| compound | case | theory | remark | result |
|---|---|---|---|---|
| O vacancy with added H near the amorphous Al2O3/amorphous InGa3Zn2O8 interface | 4.9 Å into the amorphous InGa3Zn2O8 from interface 1 | r2SCAN | one site in one model; a lower structure may be missing; the passivant doesn't stay bonded at the defect; includes a wider rearrangement of the stack; its depth differs with its charge; not checked against measurements | passivation reaction energy (negative if exothermic) exchanging atoms with H2 molecules (Fermi level at mid-gap of amorphous InGa3Zn2O8) -1.58 eV |
| wurtzite AlN alloyed with Ca and Si at 16.7% and 16.7% of the cation sites, respectively | (0001) film at +2% biaxial strain, one quasi-random Al32Ca8Si8N48 cell, single domain | PBEsol | not checked against measurements | elastic constant C11 267 GPa; elastic constant C12 104 GPa; elastic constant C13 98 GPa; elastic constant C33 243 GPa; elastic constant C44 93 GPa |
| (001) rs-SrO/rs-BaO SL | 1 and 1 cation planes in turn, stress-free, space group P4/mmm, pseudocubic axes a ≤ b | r²SCAN+rVV10 | this method missed its lab check; functionals disagree on whether it's polar; its symmetry isn't settled | soft-mode frequency along a 82 cm-1; soft-mode frequency along b 82 cm-1; soft-mode frequency along c -4 cm-1; soft-mode share of the ionic permittivity along a 0.70; soft-mode share of the ionic permittivity along b 0.70; soft-mode share of the ionic permittivity along c 1 |
| NiAl(110) with a terrace F coverage of 1.1 nm⁻² | etch step *Ni + *F → NiF(g) (the Ni is an adatom, and takes F from the terrace), 0.92 nm² cell | RPBE//r²SCAN+rVV10 | not checked against measurements; the open-shell product is less sure | desorption energy of the gaseous product 3.05 eV; desorption energy of the gaseous product (from its lowest adsorbed form found) 3.26 eV |
| α-cristobalite SiO2(101) with 4.9 single silanols per nm² | Si atom (in C8H11O2Si; bonded to 2 O and C, and to O of the surface) of the adsorbed product of the step O-H* + SiPh(OMe)3 → O-SiPh(OMe)2* + MeOH, coverage 0.61 per nm² | PBEsol ΔSCF on r²SCAN+rVV10 geometries | not checked against measurements; the product may have lower forms | core-level Si 2p3/2 binding-energy shift (relative to Si bonded to 3 O and C in gaseous SiPh(OMe)3) 0.71 eV |
| bare m-HfO2(-111) surface | etch step *HfBr + HBr(g) → *HfBr-Br + H (on 1 O) (HBr splitting its H-Br bond; once the site has reacted with 1 HBr), 1.31 nm² cell | rev-vdW-DF2//r²SCAN+rVV10 | not checked against measurements; the product isn't quite the equation's; the saddle may be that of another motion | reverse barrier (from an intermediate) 0.57 eV |
| amorphous In-Ga-Zn oxide (In:Ga:Zn = 4:1:1) | O atom (neighbours Zn at 1.98 Å (which has 4 O), In at 2.10 Å (5 O), Zn at 2.12 Å (5 O), In at 2.26 Å (6 O); 3.82 Å from the defect) at interstitial H (charge -1; as H on metal; nearest metals In at 1.8 Å, In at 2.0 Å, In at 2.4 Å, In at 3.2 Å and In at 3.6 Å) | HSE06 on r²SCAN geometries | such values missed their lab check; a learned potential made the glass; the structure isn't a minimum in HSE06; usually not the lowest form at this charge; includes a lasting rearrangement of the glass | quadrupole coupling C_Q of ¹⁷O 2.27 MHz; field-gradient asymmetry η 0.78 |
| V_O in a monoclinic-HfO2(010) stack between Mo(110) electrodes | 1.6 Å from the electrode's outer plane at interface 1, at a site bonded to 2 Hf + 2 Mo, 9.4×10¹³ per cm² | HSE06 | one site in one model; not checked against measurements | formation energy at the electrode's Fermi level (against O2 molecules) 4.55 eV; scavenging energy to move this site's O into the electrode (negative if favourable) (between the electrode's inner atoms) 4.07 eV; energy to move this site's O to the nearer interface (negative if favourable) 0.14 eV |
| m-ZrO2 | Fe_i | DD-RSH-CAM | a lower state may be missing; less sure for a partly filled d or f shell; this method missed its lab check | transition level above valence band (+1/0) 5.43 eV; transition level below conduction band (+1/0) 0.86 eV; transition level above valence band (0/-2) 5.91 eV; transition level below conduction band (0/-2) 0.37 eV |
| Si | Mn_i–B_Si center, charge 0, spin 2, about Cs symmetry, nucleus: Si with 4 Si at 2.35 to 2.36 Å, 4.8 Å from the atom with the most spin, mean of 2 alike | HSE06 | the isotropic part lacks core polarization | isotropic ²⁹Si hyperfine coupling a -3.88 MHz; axial ²⁹Si hyperfine coupling b (A∥ = a + 2b) -0.73 MHz |
| amorphous ternary oxide containing gallium and zinc in a mole ratio of 2 to 1 | O atom (neighbours Ga at 1.84 Å (which has 4 O), Ga at 1.86 Å (4 O), Ga at 2.03 Å (5 O); 2.8 Å from the defect) at interstitial H (charge -1; as H on metal; nearest metals Ga at 1.6 Å, Zn at 1.8 Å, Ga at 2.9 Å, Ga at 3.2 Å and Zn at 3.2 Å) | HSE06 on r²SCAN geometries | such values missed their lab check; a learned potential made the glass; usually not the lowest form at this charge; includes a lasting rearrangement of the glass | quadrupole coupling C_Q of ¹⁷O 4.95 MHz; field-gradient asymmetry η 0.81 |
| gaseous RuCl3 | - | PBE0-D3(BJ) | - | dipole moment 0.60 D; HOMO energy -7.97 eV; calculated HOMO-LUMO gap 3.34 eV; zero-point energy 9.0 kJ/mol; standard entropy at 298 K 353 J/(mol K); harmonic wavenumber of the strongest infrared band 434 cm-1 |